Cu3O2(BO3) (P21/c) by r²SCAN => bulk-to-shear modulus ratio 1.58, longitudinal sound velocity 4.91 km/s, shear-wave speed cs 2.87 km/s, Debye-averaged speed of sound 3.19 km/s, ΘD 440 K, minimum lattice contribution to the thermal conductivity 1.3 W/mK